Computed values

At the HSE06 level, Mn replacing Ga in InGaZnO4 (indium gallium zinc oxide) (P2/m) (Ga and Zn ordered in rows, charge +2, spin 1, about Cs symmetry, nucleus: Zn with 4 O at 1.95 to 2.12 Å, 3.38 Å from the atom with the most spin, mean of 2 alike) (remark: the isotropic part lacks core polarization) shows a ⁶⁷Zn isotropic hyperfine interaction A_iso of 2.76 MHz and a b(⁶⁷Zn) (hyperfine convention A∥ = a + 2b) of -0.25 MHz.
At the PBEsol on HSE06 geometries level, C replacing O in ZnO (zinc monoxide) (charge -1, spin 1/2, about C1 symmetry, nucleus: Zn with 1 C at 1.95 Å and 3 O at 1.98 to 2.04 Å, 1.95 Å from the atom with the most spin) (remark: rough, as it's sensitive to the k-mesh; the isotropic part lacks core polarization) shows a ⁶⁷Zn isotropic hyperfine interaction A_iso of 15.5 MHz and a b(⁶⁷Zn) (hyperfine convention A∥ = a + 2b) of 5.21 MHz.